DFT results

According to DFT (LDA), B2 Ba1 C1 Pt2 in I4/mmm has a formation energy of -0.43 eV per atom.

At the SevenNet-0+D3(BJ) (machine-learned potential) level, Cd2 Mg4 O1 S1 Te4 in C2 shows a formation energy of -0.89 eV per atom.

According to DFT-HSE06, Mg3 S2 Se1 in R3m (remark: doubtful: it includes the strain energy of another functional's geometry) has a formation energy of -1.50 eV per atom.

At the DFT (LDA) level, As4 Be1 Sn2 Zn1 in I-42m (remark: doubtful: it includes the strain energy of another functional's geometry) shows a formation energy of -0.15 eV per atom.

At the DFT-r2SCAN level, In1 Mg1 Pd2 in Fm-3m shows a formation energy of -0.70 eV per atom.

According to DFT-HSE06, Ag1 Au1 Sr1 in P-6m2 (remark: doubtful: it includes the strain energy of another functional's geometry) has a formation energy of -0.49 eV per atom.

According to DFT-PBEsol, Co5 Ir1 Ni3 in P31m has a formation energy of 0.02 eV per atom.

According to DFT (LDA), Br1 Cl2 Rb1 in R-3m has a formation energy of -1.33 eV per atom. In experiments on Br1 Cl2 Rb1 (phase not stated), the formation enthalpy is -116.2 kcal/mol (298 K).